Computed values

formula	symmetry	case	theory	remark	result
InGaSe2	P21/m	-	r2SCAN meta-GGA	-	average Se nearest-neighbor distance 2.399 Å
ZrGaAl2	I4/mmm	at 15 GPa	vdW-DF3-opt1	-	electronic density of states near the Fermi level (within about 0.2 eV) 0.293 states/eV per atom; mean carrier speed at the Fermi energy 6.778 10⁵ m/s
dinickel germanide (Ni2Ge)	P63/mmc	biaxial ε∥ = -2%, (0001) plane	DFT-LDA	-	lowest zone-center optical phonon frequency (negative if imaginary) 93.06 cm⁻¹
In4NSb2As	Pm	-	DFT-LDA	doubtful: it includes the strain energy of another functional's geometry	formation energy 0.01 eV per atom